Task: estimate the r2SCAN result for PbTm3C (Pm-3m, no. 221).
Answer: electron-phonon resistivity at 300 K 30 μΩ cm

Q: What does the Boltzmann equation for a metal (r2SCAN, scaled by Ziman's formula, with PBEsol's spin-orbit correction) give for HfScN2 (R-3m, no. 166)?
A: The phonon-limited electrical resistivity at 77 K from the Ziman formula is 0.76 μΩ cm.

Task: estimate the r2SCAN+rVV10 result for CuHg2BS4 (I-42m).
Answer: average volume per atom 19 Å³ per atom

Task: estimate the phonons at Γ and the response to a field (r2SCAN+rVV10) result for Mg2SeS (R-3m, no. 166) (temperature: 600, bands: hse06, carriers: electrons, doping: 19).
Answer: static relative permittivity supplied to AMSET 15.3 and ħω_po 45 meV

Task: estimate the r2SCAN result for W3Nb5 (P4/mmm, no. 123).
Answer: heat of formation 0.0 eV atom⁻¹

Task: estimate the r2SCAN result for potassium tetratitanate (C2/m, no. 12).
Answer: r2SCAN phonon thermal conductivity in the a direction at 300 K from Boltzmann transport theory 1.20 W/m·K, b-axis lattice thermal conductivity at 300 K from the Boltzmann transport equation with r2SCAN 4.17 W/m·K, c-axis lattice thermal conductivity at 300 K from the Boltzmann transport equation with r2SCAN 2.22 W/m·K, mean free path above which phonons carry half of the heat at 300 K (Boltzmann transport, r²SCAN) 6.4 nm, lattice contribution to the thermal conductivity at 300 K (directional average, single isotope per element, r2SCAN + BTE) 2.51 W/m·K and 4-phonon to total scattering rate ratio for heat-carrying modes (phonon BTE, r2SCAN, 300 K) 10.4 %

Task: estimate the PBE0 result for β-Al2TiO5 (Cmcm).
Answer: calculated band gap 5.6 eV

Q: What does AMSET (on HSE06's bands) give for Cd5SeS4 (Cmc21, no. 36) (wavelength: 850, thickness: 600, diameter: 5, bias: 1.2, gap: HSE06, bands: hse06)?
A: The electron mobility in the photodiode is 259.2 cm²/Vs and the hole mobility in the photodiode is 15.0 cm²/Vs.

Task: estimate the r2SCAN result for Al2SrSiO3N2 (P212121, no. 19).
Answer: mass density 3.63 g/cm^3, energy relative to the most stable decomposition products 3 meV per atom and cohesive energy (E_coh) 6.08 eV atom⁻¹
When it is measured, the density is 3.701 g/cm³ (orthorhombic, calculated from lattice parameters).

Q: What does HSE06 give for TaMnCu6S8 (F-43m, no. 216)?
A: The calculated band gap is 1.1 eV.

Q: What does r2SCAN give for La2MgSnO6 (P21/c)?
A: The heat of formation is -3.1 eV atom⁻¹.

Q: What does r2SCAN+rVV10 give for Zn3In2Te6 (C2)?
A: The average volume per atom is 32 Å³ per atom.

Q: What does r2SCANh give for Li2Nb4O11 (R-3c)?
A: The ion-clamped dielectric constant is 5.12, the frequency of the lowest-lying optic mode at the zone centre is -79 cm^-1 and the highest Γ-point phonon frequency including LO–TO splitting is 910 cm^-1.

Q: What does r2SCAN+rVV10 give for Bi8Te7 (P-3m1, no. 164)?
A: The net magnetic moment μ is 0.0 Bohr magnetons per atom.

Q: What does HSE06 give for In3TeSe3 (C2/m, no. 12)?
A: The calculated band gap is 1.1 eV.

Task: estimate the HSE06 result for CuPt-ordered GaAlAs2 (R3m).
Answer: κ_L along the highest-κ_L direction (BTE, HSE06, 300 K) 46.49 W/m·K